DFT (r2SCAN) run on (110) Ta5RhPt4 surface in P4/mmm, 7.9 Å thin film finished: workfunction = 4.62 eV
HISS run on (100) MgLaZnIn2 surface in I-4m2, 6.7 Å thin film finished: workfunction = 3.72 eV
DFT (r2SCAN) run on AuGa, (10-10) surface slab, approximately 10 Å thick, with Si on the outermost Ga sites finished: workfunction = 4.74 eV
hybrid DFT (HSE06) run on (11-20) VMo2C2 surface in R-3m, 10.3 Å thin film finished: workfunction = 4.09 eV